First-principles data

## rock-salt RbF (space group Fm-3m)
AM05 results
mean electron mass: 0.47 m_e

## hexagonal CSbV2 (space group P6_3/mmc)
RPA@r²SCAN results
energy of formation: -0.36 eV/atom

## Mn3C (space group Pnma)
SCAN results
density of states within about 0.4 eV of the Fermi level: 1.083 states/eV per atom

## LiCd2GaTe4 (space group I-4)
MACE-MPA-0 (machine-learned potential) results
volume: 33.5 Å³/atom

## monoclinic ordered Mn8Sn0.5Ge0.5 (space group C2/m)
TM results
remark: doubtful: the average over energy may be far from the value at the Fermi level itself, and can even change the other way
density of states within about 0.4 eV of the Fermi level: 1.166 states/eV per atom

## tetragonal CS2 (space group P4_2/mnm)
rVV10 results
volume: 25.8 Å³/atom

## Fe6Si (space group R-3m), spins ferromagnetic
optPBE-vdW results
volume: 11.3 Å³/atom

## orthorhombic Au2GaPb2 (space group Cmc2_1)
rev-vdW-DF2 results
density of states within about 0.2 eV of the Fermi level: 0.309 states/eV per atom